Calculated properties

formula  case  theory  remark  total energy relative to the wurtzite-structure film [meV per formula unit]
Cd-doped layered hexagonal ZnO (25% of cation sites, layers held flat)  epitaxially strained to the (0001) plane of the wurtzite phase at 0% biaxial strain, single Zn₃₆Cd₁₂O₄₈ SQS  PBEsol  not checked against measurements  225.3
AlN in the flat-layer P6_3/mmc-type hexagonal structure (planarity imposed), with Mg on 16.7% and Zr on 16.7% of cation sites  epitaxially strained to the (0001) plane of the wurtzite phase at +1% biaxial strain, single Al₃₂Mg₈Zr₈N₄₈ SQS  HSE06 on r2SCAN+rVV10 geometries  not checked against measurements  189.7
layered hexagonal (held flat) ZnO with Be on 8.33% of the cation sites  clamped to the wurtzite phase's (0001) plane at -1% biaxial strain, one quasi-random Zn44Be4O48 cell  LDA  not checked against measurements  307.2